Simulation summary

KNa4I5 (space group R-3m) | PBEsol | CBM effective mass 0.27 m_e